| Compound | Functional | Remark | Migration barrier of the pair of substitutional Ca and a vacancy on Rh sites (along [001]) [eV] | Migration barrier of the pair of substitutional Ca and a vacancy on Rh sites (along [1-30]) [eV] | Migration barrier of the Ca interstitial or interstitialcy (along [001]) [eV] | Migration barrier of the Ca interstitial or interstitialcy (along [1-30]) [eV] |
|---|---|---|---|---|---|---|
| Ca diffusion along the Σ5 (310)[001] symmetric tilt grain boundary in fcc Rh | RPBE | the same calculation in r2SCAN missed its lab check | 2.30 | 2.52 | 1.87 | 2.16 |